Calculated properties

* orthorhombic ZnGeN2 in Pna21: SevenNet-l3i5+D3(BJ) (machine-learned potential) formation energy from the elements -0.3 eV per atom
* Co2Hf3NiSi3 in P3m1: SevenNet-l3i5 (machine-learned potential) formation energy from the elements -0.5 eV per atom
* As2BGa2Sb in Imm2: PBEsol formation energy from the elements -0.1 eV per atom
* Au8Ga2Mg in C2/m: r2SCAN (remark: doubtful: it includes the strain energy of another functional's geometry) formation energy from the elements -0.2 eV per atom
* CoCu8 in I4/mmm: MACE-MPA-0 (machine-learned potential) formation energy from the elements 0.1 eV per atom
* Ba2H3N3Sr4 in C2/m: PET-OMAD-S (machine-learned potential) formation energy from the elements -0.6 eV per atom
* RuI3 in R-3, sheet, 1 layer: LDA (remark: doubtful: it includes the strain energy of another functional's geometry) formation energy from the elements -0.4 eV per atom
* AsSb2Se2 in C2/m, isolated sheet, 1 layer: rVV10 formation energy from the elements 0.0 eV per atom
* AsB4BiPSb in Pm: revTPSS (remark: doubtful: it includes the strain energy of another functional's geometry) formation energy from the elements 0.4 eV per atom
* Hf2N2Ti in C2/m: r2SCAN formation energy from the elements -1.6 eV per atom
* ordered Hf0.25Zr0.25Ti0.5SSe in C2/m: r²SCAN+D3(BJ) formation energy from the elements -1.6 eV per atom
* 1T-NbTe2 in P-3m1: rVV10 formation energy from the elements -0.4 eV per atom
* F6Li2Te in P-31m: HSE06 (remark: doubtful: it includes the strain energy of another functional's geometry) formation energy from the elements -2.5 eV per atom
* Ba3SSeTe in P2/m: PBEsol formation energy from the elements -1.9 eV per atom
* NiRu4Si5 in C2/m: LDA (remark: doubtful: it includes the strain energy of another functional's geometry) formation energy from the elements -0.6 eV per atom
* NZnZr2 in Cmcm: r²SCAN+SOC formation energy from the elements -1.2 eV per atom
* Bi2O5Sn in Cmc2_1: r2SCAN formation energy from the elements -1.4 eV per atom
* Pd2SnY in P6_3/mmc: PBEsol formation energy from the elements -0.9 eV per atom
* Sn2PtSe6 in P-31m: rVV10 formation energy from the elements -0.3 eV per atom
* Al2SeSi in I-42d: PBEsol formation energy from the elements -0.3 eV per atom
* ordered PbSe0.5Te0.5 in P4/nmm: vdW-DF-cx formation energy from the elements -0.5 eV per atom
* PtNi2Ga in I-4m2: HSE06 (remark: doubtful: it includes the strain energy of another functional's geometry) formation energy from the elements -0.4 eV per atom
* Co3Fe2Ni2Pt in Cmmm: PBEsol formation energy from the elements -0.1 eV per atom
* CoNi2W in Ama2: MACE-MPA-0 (machine-learned potential) formation energy from the elements -0.1 eV per atom
* F5HHfK2 in Amm2: r2SCAN formation energy from the elements -3.2 eV per atom
* Ti5In6 in Immm: PET-OMat-S (machine-learned potential) formation energy from the elements -0.1 eV per atom
* Pd5Si2Y2 in P4/mmm: MACE-MPA-0 (machine-learned potential) formation energy from the elements -0.9 eV per atom
* Ba3Bi2Cl3SbSr3 in Cm: HSE06 formation energy from the elements -1.7 eV per atom
* Bi2Sb2Sc2Te9 in Cm, isolated sheet, 1 layer: MACE-MPA-0+D3(BJ) (machine-learned potential) formation energy from the elements -0.4 eV per atom
* Co5Fe3Ni2 in Cm: MACE-MPA-0 (machine-learned potential) formation energy from the elements 0.0 eV per atom
* N3NbSr2 in C2/c: PBEsol formation energy from the elements -1.2 eV per atom
* EuInZn in Imm2: r2SCAN formation energy from the elements -0.5 eV per atom